Within DFT-r2SCAN, Ti12AlSi5C6 [No. 189] is found to have an E_form of -0.88 eV per atom.
W2Pt4Ni3 [No. 12] (uniaxial strain ε = +2.4% along [100]) was studied in HISS, where its electronic density of states near the Fermi level (within about 0.2 eV) equals 0.335 states/eV per atom.